Calculated properties

scandium-doped wurtzite GaN (50% of cation sites), fully relaxed, single Ga24Sc24N48 SQS by HSE06 hybrid DFT (remark: this method missed its lab check) → calculated bandgap energy (counting any defect levels) 3.88 eV
t-phase HfO2 (space group P42/nmc) with 3.12 cation% Te, fully relaxed, single Hf31TeO64 SQS by r2SCAN+rVV10 (remark: not checked against measurements) → calculated bandgap energy (counting any defect levels) 4.31 eV
polar orthorhombic Hf0.5Zr0.5O2 with Ti substituting for 6.25% of the cations, (001) epitaxial film, biaxial strain of +1%, alloy modelled by one Hf15Zr15Ti2O64 SQS, spatially uniform switching where the spacer layers turn polar and the polar layers turn into spacers by HSE06 on r2SCAN+rVV10 geometries → calculated bandgap energy (at the transition state) 4.36 eV
12.5 cat.% W-doped tetragonal Hf0.5Zr0.5O2 (P42/nmc) with compensating vacancies on 6.25% of cation sites, fully relaxed, single Zr14Hf12W4O64 SQS by r2SCAN+rVV10 (remark: not checked against measurements; the tetragonal cell is distorted, and is tetragonal only on average) → calculated bandgap energy (counting any defect levels) 2.98 eV
gadolinium-doped wurtzite AlN (33.3% of cation sites), (0001) thin film, in-plane biaxial strain 0%, one Al32Gd16N48 quasirandom supercell, homogeneous ferroelectric switching along the path through the planar h-BN-like configuration by HSE06 on r2SCAN+rVV10 geometries (remark: 4f levels left out) → calculated bandgap energy (at the transition state) 2.64 eV
vacancy-compensated Ca-doped Hf0.5Zr0.5O2 (monoclinic, P21/c) with 6.25% Ca on cation sites and 3.12% vacancies on O sites, fully relaxed, single Hf15Zr15Ca2O62 SQS by DFT-LDA (remark: not checked against measurements) → calculated bandgap energy (counting any defect levels) 3.69 eV
antipolar orthorhombic (Pbca) HfO2 with Ce on 12.5% of the cation sites, with the dopants filling adjacent cation planes in turn, normal to the polar phase's a axis, fully relaxed Hf28Ce4O64 supercell by r2SCAN meta-GGA (remark: not checked against measurements) → calculated bandgap energy (counting any defect levels) 2.29 eV
P21/c phase of HfO2, epitaxial constraint: polar phase (101), biaxial strain -3%, orientation chosen by lowest energy for this phase by HSE06 on r2SCAN+rVV10 geometries (remark: not checked against measurements; the monoclinic phase is strongly distorted) → calculated bandgap energy 6.23 eV
anatase-phase TiO2 in which 1 Ga and 1 Sb replace Ti atoms in a cell of 8 formula units, minimum-energy configuration among those examined, no residual stress, sp. gr. P-42m by HSE06 on r2SCAN+rVV10 geometries (remark: not checked against measurements) → calculated bandgap energy 3.83 eV
polar orthorhombic HfO2 with Ti substituting for 12.5% of the cations, fully relaxed, one Hf28Ti4O64 SQS, uniform switching through the tetragonal P4_2/nmc structure by HSE06 on r2SCAN+rVV10 geometries (remark: the tetragonal structure is distorted) → calculated bandgap energy (at the transition state) 4.73 eV
wurtzite GaN co-doped with Ca (8.33% of cation sites) and Sn (8.33% of cation sites), fully relaxed, single Ga40Ca4Sn4N48 SQS by r2SCAN+rVV10 (remark: the same calculation in HSE06 missed its lab check) → calculated bandgap energy (counting any defect levels) 1.54 eV
Pca2₁ Hf0.5Zr0.5O2 with 3.12% Mg on cation sites, compensated by vacancies on 1.56% of O sites, (001) epitaxial film, biaxial strain of +2%, alloy modelled by one Zr16Hf15MgO63 SQS, spatially uniform switching where the spacer layers turn polar and the polar layers turn into spacers by HSE06 on r2SCAN+rVV10 geometries → calculated bandgap energy (at the transition state) 5.26 eV
rutile TiO2, (111) film strained 50% of the way to the lattice of SnO2, space group Cc by DD-PBE0 on r2SCAN+rVV10 geometries (remark: not checked against measurements) → calculated bandgap energy 3.18 eV
scandium-doped wurtzite GaN (33.3% of cation sites), film orientation (0001), -1% biaxial strain, Ga32Sc16N48 simulation cell, one quasi-random structure by r2SCAN+rVV10 (remark: the same calculation in HSE06 missed its lab check) → calculated bandgap energy (counting any defect levels) 3.07 eV
tetragonal (P42/nmc) ZrO2 with uncompensated O vacancies on 1.56% of the O sites, constrained to polar-phase (001) (ε_biaxial = -2%), own most stable orientation, Zr32O63 per cell by DFT (PBEsol) (remark: not checked against measurements) → calculated bandgap energy (counting any defect levels) 1.17 eV
La-W co-doped m-HfO2 (P21/c), 6.25 cat% La and 3.12 cat% W, fully relaxed, single Hf29La2WO64 SQS by r2SCAN meta-GGA (remark: not checked against measurements) → calculated bandgap energy (counting any defect levels) 2.88 eV
Si-substituted Pbca Hf0.5Zr0.5O2 (antipolar orthorhombic), Si/(all cations) = 6.25%, εxx = εyy = -2% referred to the polar phase's (111) plane, this phase's own lowest-energy orientation, one SQS realization, Hf15Zr15Si2O64 by HSE06 on r2SCAN+rVV10 geometries (remark: not checked against measurements) → calculated bandgap energy (counting any defect levels) 5.30 eV
wurtzite AlN co-doped with Mg (16.7% of cation sites) and Ta (8.33% of cation sites), (0001) thin film, in-plane biaxial strain +1%, one Al36Mg8Ta4N48 quasirandom supercell, homogeneous ferroelectric switching along the path through the planar h-BN-like configuration by HSE06 on r2SCAN+rVV10 geometries → calculated bandgap energy (at the transition state) 1.52 eV
wurtzite GaN co-doped with Mg (16.7% of cation sites) and Nb (8.33% of cation sites), fully relaxed, single Ga36Mg8Nb4N48 SQS by HSE06 on r2SCAN+rVV10 geometries (remark: this method missed its lab check) → calculated bandgap energy (counting any defect levels) 2.72 eV
monoclinic (P21/c) HfO2 with Si on 6.25% of the cation sites, clamped to the polar phase's (001) plane at +2% biaxial strain, in its own lowest orientation, one quasi-random Hf30Si2O64 cell by HSE06 on r2SCAN+rVV10 geometries (remark: not checked against measurements) → calculated bandgap energy (counting any defect levels) 5.89 eV
wurtzite Al0.75Sc0.25N with Ca on 18.8% of the cation sites and compensating vacancies on 6.25% of the N sites, fully relaxed, single Al27Sc12Ca9N45 SQS by HSE06 hybrid DFT (remark: this method missed its lab check) → calculated bandgap energy (counting any defect levels) 2.34 eV
α-PbO2-type TiO2 with 1 Y for Ti and 1 Sb for Ti in 8 formula units, lowest arrangement found, stress-free, space group C2 by HSE06 on r2SCAN+rVV10 geometries (remark: not checked against measurements; the α-PbO2-type cell's phonons weren't tested) → calculated bandgap energy 3.94 eV
wurtzite AlN with Dy on 33.3% of the cation sites, stress-free, one quasi-random Al32Dy16N48 cell by DFT (PBEsol) (remark: the same calculation in HSE06 missed its lab check; 4f levels left out) → calculated bandgap energy (counting any defect levels) 2.64 eV
Mg-substituted wurtzite ZnO (25% of all cation sites) with neighboring c-plane cation layers filled one by one, fully relaxed Zn36Mg12O48 supercell by HSE06 on r2SCAN+rVV10 geometries (remark: this method missed its lab check) → calculated bandgap energy (counting any defect levels) 2.98 eV
wurtzite GaN with charge-compensating vacancies on 2.08% of cation sites and 2.08% of N sites, mechanically free, Ga47N47 cell, homogeneous polarity inversion along the layered hexagonal pathway by HSE06 on r2SCAN+rVV10 geometries → calculated bandgap energy (at the transition state) 1.81 eV
zincblende Al0.75Sc0.25N containing substitutional Zn (8.33 at.%, cation basis) and O (8.33 at.%, anion basis), fully relaxed, single Al32Sc12Zn4N44O4 SQS by r2SCAN meta-GGA (remark: the same calculation in HSE06 missed its lab check) → calculated bandgap energy (counting any defect levels) 3.09 eV
perovskite-phase SrTiO3 with Ba occupying 3 of the Sr sites in 4 formula units, lowest arrangement found, (001) film at -3% biaxial strain, space group P4mm by DD-PBE0 on r2SCAN+rVV10 geometries (remark: not checked against measurements; for one orientation of the dopants) → calculated bandgap energy 3.44 eV
Pca2₁ HfO2 with 3.12% Mg on cation sites, compensated by vacancies on 1.56% of O sites, film orientation (111), -3% biaxial strain, Hf31MgO63 simulation cell, one quasi-random structure by DFT (PBEsol) (remark: not checked against measurements) → calculated bandgap energy (counting any defect levels) 3.81 eV
gallium-doped wurtzite Al0.75Sc0.25N (8.33% of cation sites), (0001) thin film, in-plane biaxial strain +2%, one Al32Sc12Ga4N48 quasirandom supercell, homogeneous ferroelectric switching along the path through the planar h-BN-like configuration by HSE06 on r2SCAN+rVV10 geometries → calculated bandgap energy (at the transition state) 2.95 eV
tetragonal (P42/nmc) ZrO2:Ca with Ca at a cation-site fraction of 3.12% and compensating V_O at an O-site fraction of 1.56%, εxx = εyy = +1% referred to the polar phase's (111) plane, this phase's own lowest-energy orientation, one SQS realization, Zr31CaO63 by HSE06 on r2SCAN+rVV10 geometries (remark: not checked against measurements) → calculated bandgap energy (counting any defect levels) 5.47 eV
wurtzite ZnO with Mg on 50% of the cation sites, with the dopants confined to every second basal plane, stress-free, Zn24Mg24O48 cell, lowest unconstrained path found for polarization reversal in 48 formula units by HSE06 on r2SCAN+rVV10 geometries → calculated bandgap energy (at the transition state) 3.49 eV
Gd-substituted Al0.83Sc0.17N in the rocksalt structure (Gd cation-site fraction 4.17%), fully relaxed, single Al38Sc8Gd2N48 SQS by HSE06 on r2SCAN+rVV10 geometries (remark: this method missed its lab check; 4f levels left out) → calculated bandgap energy (counting any defect levels) 2.83 eV